compound  case  method  remark  intrinsic-atomic-orbital (IAO) charge of F (ground state) [e]
SiO2 on (001) silicon (model 3)  added F atom (bonded to 1 Si at 1.59 Å; 0.3 Å into the amorphous SiO2 from the interface) at a Si dangling bond (backed by two Si and one O) with added F (charge 0; 0.2 Å into the Si from the interface) in a stack  HSE  one small model of the interface  -0.54